Computed values

The band of the Si-O stretch of O bonded to Hf and Si (mixed with the Si-O stretch of OH bonded to Si; antisymmetric Hf-O stretch of O bonded to Hf and Si; the lower in wavenumber of 2 such; one mode per cell) at the reacting site after the step O-H* + O-HfCl3* → (O)2HfCl2* + HCl (earlier: HfCl4 binds at O-H and loses Cl as HCl) on amorphous SiO2 surface model (OH coverage = 4.1 nm⁻²) (1.5 nm² surface cell) was studied in rev-vdW-DF2 (remark: not checked against measurements; one small patch, and a learned potential made the glass; the product may have lower forms), where its infrared intensity per cell for polarization perpendicular to the surface equals 3.4 km/mol.

Within RPBE, RuSi (space group Pm-3m) (in shear on (110) along [1-11], other stresses relaxed) (remark: not checked against measurements; in r2SCAN an instability sets in before the peak) is found to have an engineering shear strain γ at the ideal shear strength of 21 %.

bond cleavage in CH3OH* to yield CH2OH* and H* on Ru(10-15) with an acetylacetonate adlayer of 1.8 ligands nm⁻² (1.69 nm² cell, acac: acetylacetonate) was studied in harmonic transition-state theory on optB88-vdW//rev-vdW-DF2 (remark: the same calculation in rev-vdW-DF2 missed its lab check on clean surfaces' barriers), where its log10(k_f/s⁻¹) at 200 °C equals 4.0, its log10(k_f/s⁻¹) at 300 °C equals 5.5, its log10(k_f/s⁻¹) at 400 °C equals 6.6 and its log10 of the backward rate constant in site⁻¹ s⁻¹ at 300 °C and unit coverages equals 3.5.

Within ωB97M-V//r2SCAN+rVV10, the reaction Al(acnac)2* + F* → AlF(acnac)2(g) (acnac = 4-iminopent-2-en-2-olate) at the added Al atom (originally bonded to 5 F) on α-AlF3 (01-12) surface with one additional AlF3 unit on it (1.92 nm² supercell) (remark: not checked against measurements) is found to have an etch product desorption energy of 3.66 eV.

Within RPBE//rev-vdW-DF2, the reaction NiCp(NO)* → Ni(NO)* + (Cp)* on Ni/Si-terminated NiSi(111) precovered with 2.6 Si per nm² (supercell area of 1.16 nm²) (remark: an adsorbed state may be short-lived; the path may rise further; only an estimate, as no saddle converged) is found to have an activation energy from the adsorbed reactant of 0.99 eV.

The Sc_Si-As_Si complex in 4H-silicon carbide (space group P63mc) (first defect on the hexagonal (h) and second on the cubic (k) Si site, net magnetic moment 1 μB when the charge is +1 and 0 μB when it is 0) was studied in r²SCAN (remark: one charge would lose its carrier to a band), where its ΔQ (+1/0) equals 0.96 amu^½ Å and its ΔR_max between charge states +1 and 0 equals 0.11 Å.

A Ga atom (with a share of the trapped electrons; neighbours O at 1.88 and 1.90 Å; H at 1.79 Å; nearest metal Zn at 2.32 Å; 1.4 Å from the defect) at an O vacancy holding one H (charge -1; as H on metal; the missing O was bonded to 2 Ga and 1 Zn; nearest metals Ga at 1.4 Å, Zn at 1.8 Å, Ga at 2.2 Å, Ga at 3.1 Å and Ga at 3.2 Å) in amorphous Ga-Zn-O with Ga:Zn = 2:1 was studied in HSE06 on r2SCAN geometries (remark: such values missed their lab check; a learned potential made the glass; metals trap two of the electrons), where its C_Q(⁷¹Ga) equals -36.5 MHz and its electric field gradient asymmetry parameter equals 0.73.

An In atom (neighbours O at 2.05, 2.22, 2.22, 2.23 and 2.60 Å; H at 1.88 Å; nearest metal In at 3.18 Å; 1.88 Å from the defect) at an O vacancy holding one H (charge +1; as H on metal; the missing O was bonded to 3 In and 1 Zn; nearest metals In at 2.1 Å, In at 2.2 Å, In at 2.5 Å, Zn at 2.7 Å and In at 3.6 Å) in amorphous In-Zn-O with In:Zn = 2:1 was studied in HSE06 on r2SCAN geometries (remark: such values missed their lab check, which had only other elements; a learned potential made the glass; includes a lasting rearrangement of the glass), where its quadrupole coupling constant C_Q of ¹¹⁵In equals -268 MHz and its electric field gradient asymmetry parameter equals 0.38.

An O atom (of a hydroxyl; neighbours In at 2.14 Å (which has 5 O), In at 2.27 Å (6 O), In at 2.42 Å (6 O); H at 1.015 Å; 1.02 Å from the defect) at interstitial H (charge +1; as a hydroxyl; nearest metals In at 2.5 Å, In at 2.6 Å, In at 2.7 Å, In at 2.8 Å and In at 2.9 Å) in amorphous In2O3 was studied in r²SCAN (remark: not checked against measurements; a learned potential made the glass; without the cell's charged background, about 0.2 eV higher per unit of positive charge; with the core hole its sign may differ), where its initial-state chemical shift of the O 1s binding energy from its mean in the defect-free film equals 1.13 eV and its change in the atom's initial-state O 1s binding energy on introducing the defect equals 1.17 eV.

Within HSE06 ΔSCF on r2SCAN+rVV10 geometries, an O atom (bonded to H and C, and to Ta of the surface) of intact adsorbed MeOH on am-Ta2O5 with a surface OH concentration of 4.7 per nm² (adsorption density 0.79 nm⁻²) (remark: not checked against measurements; one small patch, and a learned potential made the glass; the surface is metastable, as it has a lower form) is found to have a chemical shift ΔE_b of the O 1s binding energy relative to O bound to H and C in gaseous methyl alcohol of -0.26 eV.

The reaction Ge-H* + SiH3(NiPr2) → Ge-NiPr2* + SiH4 (ligand's swap with surface hydrogen) on Ge(100)-(2×1), with one H on each dimer atom (1.28 nm² cell) was studied in rev-vdW-DF2//r2SCAN+rVV10 (remark: not checked against measurements), where its binding energy before reaction (negative if bound) equals -0.44 eV, its E(separated products) − E(separated reactants) equals 0.46 eV, its energy change from the separated reactants to the separated products, at the energetically preferred site found equals 0.09 eV, its ΔE_rxn from the separated reactants to the adsorbed products, prior to desorption equals 0.22 eV and its desorption energy E_des (gaseous product) equals 0.24 eV.

the reaction Ir(cod)(Cp)* → Ir(cyclo[CCHCHCHCH])(cod)* + H* on Ir(211) precovered with 7.7 NH per nm² (1.82 nm² cell, cod: 1,5-cyclooctadiene) was studied in optB88-vdW//rev-vdW-DF2 (remark: the same calculation in rev-vdW-DF2 missed its lab check on clean surfaces' barriers; the clean surface was searched harder than the layer; the clean surface's value is doubtful; it binds differently on the clean surface), where its E_TS(covered) − E_TS(clean), both relative to the gas phase equals 2.40 eV.